Q: What does optB88-vdW//rev-vdW-DF2 give for the H-transfer step from adsorbed CH₂OH to the Mo(111) surface, CH₂OH* → HCHO* + H* (remark: the same calculation in rev-vdW-DF2 missed its lab check)?
A: The barrier height from the adsorbed reactant to the transition state is 0.49 eV.

Task: estimate the r2SCAN+rVV10//rev-vdW-DF2 result for the dissociation step *CCHCHCO → *CHCHC + *CO on the (101̄1) facet of Ru (remark: the same calculation in rev-vdW-DF2 missed its lab check).
Answer: barrier height from the adsorbed reactant to the transition state 0.84 eV